First-principles data

Calculations on HgZn3S2Se2 (space group Pmm2) with r2SCAN meta-GGA yield an effective mass of electrons of 0.12 m_e.
With GLLB-SC, we obtain for a two-dimensional structure of LiH2N (space group C2/c) (1L nanosheet) an effective mass of electrons of 0.66 m_e.
With HISS+SOC, we obtain for a two-dimensional structure of hafnium platinum sulfide HfPt2S6 (space group R-3) (1L nanosheet) an effective mass of electrons of 1.06 m_e.
With DFT-LDA, we obtain for silver tetrabromomercurate (Ag2HgBr4) (space group I-42m) an effective mass of electrons of 0.23 m_e.
With MVS, we obtain for the lead scandium bismuth oxide Pb2ScBiO6 (space group R-3) an effective mass of electrons of 0.54 m_e.
Calculations on Nb2CoIrPb2 intermetallic (space group P-4m2) with MS2 yield an effective mass of electrons of 1.19 m_e.
With r2SCAN+SOC, we obtain for YAgSnTe3 (space group P21/m) an effective mass of electrons of 0.27 m_e.
With r2SCAN+D3(BJ)-ATM, we obtain for the sodium tantalum vanadium telluride Na9Ta2VTe12 (space group P3m1) an effective mass of electrons of 0.83 m_e.
Calculations on Zn2Cd3STe4 (space group Cm) with DFT (PBEsol) (remark: doubtful: it relaxed to a cell whose proportions differ from the given one's by over 8%) yield an effective mass of electrons of 0.07 m_e.
Calculations on a two-dimensional structure of magnesium tin zinc oxide MgSn4ZnO6 (space group Cm) (2-layer stack) with DFT-LDA yield an effective mass of electrons of 0.96 m_e.
With r2SCAN meta-GGA, we obtain for barium platinate (BaPtO3) (space group P63mc) (remark: doubtful) an effective mass of electrons of 1.56 m_e.
Calculations on a two-dimensional structure of aluminum trichloride (AlCl3) (space group R-3) (2-layer stack) with HSE06+D3 yield an effective mass of electrons of 1.24 m_e.
Calculations on the lithium cadmium gallium telluride LiCd2GaTe4 (space group I-42m) with PBEsol+D3(BJ) yield an effective mass of electrons of 0.13 m_e.
Calculations on a sheet of Sb4S3Se3 (space group Pmc21) (1 layer) with rev-vdW-DF2 yield an effective mass of electrons of 0.19 m_e.
Calculations on GaAl3P2Sb2 (space group Cm) with AM05 yield an effective mass of electrons of 0.21 m_e.
With r2SCAN+D3(BJ), we obtain for USeO5 (space group P21/m) (remark: doubtful) an effective mass of electrons of 8.03 m_e.